Simulation summary

- F₃O₄SbSn₃ (space group R3, #146): PBEsol elastic stiffness c13 7.28 GPa, elastic stiffness c33 94.09 GPa, elastic stiffness c44 5.51 GPa, Poisson's ratio ν_H in the Hill approximation 0.319, polycrystalline longitudinal sound velocity 2.236 km/s, shear sound speed (polycrystalline) 1.152 km/s